Calculated properties

We ran rev-vdW-DF2 on Rh(C2H4)2Cp adsorbed on Rh(111) precovered with 1.3 (Cp) per nm² (supercell area of 1.57 nm²) and found that its d(C_ads–Rh_surf), shortest is 2.23 Å, its maximum Rh-C bond length within the adsorbate is 2.40 Å and its largest C-C bond length inside the adsorbate is 1.48 Å.
When ring-C6 adsorbed on Al/Rh-terminated RhAl(110) (ring-C6: a ring of bare carbon atoms) is calculated with rev-vdW-DF2, the d(C_ads–Rh_surf), shortest is 2.09 Å, the d(C_ads–Al_surf), shortest is 2.04 Å and the largest C-C bond length inside the adsorbate is 1.44 Å.